Calculated properties

Compound	System	Method	Remark	IE of occupied level 1, numbered from the top with degenerate levels merged [eV]	IE of occupied level 2, numbered from the top with degenerate levels merged [eV]	IE of occupied level 3, numbered from the top with degenerate levels merged [eV]	IE of occupied level 4, numbered from the top with degenerate levels merged [eV]	IE of occupied level 5, numbered from the top with degenerate levels merged [eV]	IE of occupied level 6, numbered from the top with degenerate levels merged [eV]
gaseous MnO2Cl	name: chlorodioxomanganese	G0W0@ωB97X-D3(BJ)//ωB97X-D3(BJ)	not checked against measurements; a ground state's spin is unsure	11.3	12.1	12.1	12.3	12.5	12.9